Calculated properties

DFT (r2SCAN) gives NaCrHfS4 (P2/m) a splitting between the top valence band and the next same-spin band of 0.06 eV. r2SCAN+U gives SrMn2F6 (C2/m) a splitting between the top valence band and the next same-spin band of 0.21 eV. r2SCAN+U+rVV10 predicts that ordered Rb1.5Li0.5CoBr4 (P-3m1) has a splitting between the top valence band and the next same-spin band of 0.00 eV. r2SCAN+U predicts that Mg2MnWO6 (R3) has a splitting between the top valence band and the next same-spin band of 0.02 eV.